Calculated properties

indium gallium aluminum arsenide (In2GaAlAs4) (space group I-4) was studied in an optimally tuned hybrid with spin-orbit coupling, where its calculated band gap equals 1.12 eV.
yttrium iron silicide (YFe11Si) (space group P4/nmm) was studied in PBEsol, where its density equals 7.60 g/cm3, its energy relative to competing phases equals 42 meV/atom and its D(EF) equals 0.91 per eV per atom.